Task: estimate the HSE06 result for the (001) surface of Ba4In2O (#141) (7.6 Å thin film).
Answer: workfunction 2.48 eV

Q: What does PBEsol give for the (001) surface of CoNi2Se4 (#12) (10.6 Å thin film)?
A: The workfunction is 5.17 eV.

Q: What does PBEsol give for the (10-10) surface of Hf6NO (R-3) (8.0 Å film)?
A: The workfunction is 3.29 eV.

Task: estimate the HSEsol result for the (110) surface of CaAg2In (#225) (9.8 Å thin film) (remark: doubtful).
Answer: workfunction 3.25 eV

Q: What does HSE06 give for the (100) surface of Nb8Ni (I4/mmm) (14.3 Å film)?
A: The workfunction is 3.58 eV.

Q: What does r²SCAN+rVV10 give for the (100) surface of RuRhNi2 (#119) (7.2 Å thin film)?
A: The workfunction is 5.12 eV.

Q: What does r2SCAN give for the (100) surface of CaZn2GaSi (#119) (8.0 Å thin film)?
A: The workfunction is 4.02 eV.

Q: What does LDA give for the (010) surface of Pd3Au2Al (#65) (12.4 Å thin film)?
A: The workfunction is 5.10 eV.

Q: What does BEEF-vdW give for a (110) film of BaPdGa (about 10 Å thick (on the ordered crystal's own axes), with La for the outermost Ba)?
A: The workfunction is 2.94 eV.

Q: What does r²SCAN+rVV10 give for the (001) surface of NbNiB2 (#62) (8.1 Å thin film)?
A: The workfunction is 4.84 eV.

Q: What does PBEsol give for the (0001) surface of Sc2Hf2Co3 (#166) (14.0 Å thin film)?
A: The workfunction is 2.98 eV.

Q: What does optPBE-vdW give for the (11-20) surface of SrAu2AgZn2 (P-3m1) (6.7 Å film)?
A: The workfunction is 3.88 eV.

Q: What does HSE06 give for a (110) film of ScAuZnAl (about 9 Å thick, with Cd for the outermost Zn)?
A: The workfunction is 4.13 eV.

Q: What does MS-PBEl give for the (001) surface of V4CuTe8 (#216) (16.1 Å thin film)?
A: The workfunction is 4.96 eV.

Task: estimate the HSE06 result for selenium at the chlorine position in a sheet of RuTlOCl4 (substituted fraction x = 1/16) (remark: doubtful).
Answer: workfunction 6.88 eV

Task: estimate the HSE06 result for a (010) thin film of Ba2PtAuAl4 (thickness: approx. 8 Å, indexing: ordered cell) (remark: doubtful: this k-mesh is coarse for a metal).
Answer: workfunction 3.77 eV

Q: What does rMS-RPBEl give for the (110) surface of CaMgAuIn (#12) (4.1 Å thin film)?
A: The workfunction is 2.83 eV.

Q: What does HISS give for the (101) surface of ScHf4Zn5 (P4/mmm) (9.6 Å film)?
A: The workfunction is 3.82 eV.

Task: estimate the PBEsol result for the (001) surface of Co3PtNi2 (#141) (21.0 Å thin film).
Answer: workfunction 4.82 eV

Task: estimate the BEEF-vdW result for a (11-20) thin film of TiRhGe (thickness: approx. 9 Å, indexing: ordered cell).
Answer: workfunction 4.63 eV

Task: estimate the vdW-DF-cx result for the (101) surface of VMo4Ir5 (#123) (10.8 Å thin film).
Answer: workfunction 4.04 eV

Q: What does HSE06 give for the (110) surface of ScTiO (#129) (4.4 Å thin film)?
A: The workfunction is 3.22 eV.

Q: What does r²SCAN+rVV10 give for the (110) surface of Zr3Ni2Si4 (C2/m) (10.8 Å film)?
A: The workfunction is 3.74 eV.

Task: estimate the PBEsol result for a (110) thin film of Cu8Sb (roughly 11 Å in thickness, outermost Cu sites occupied by Ag).
Answer: workfunction 4.78 eV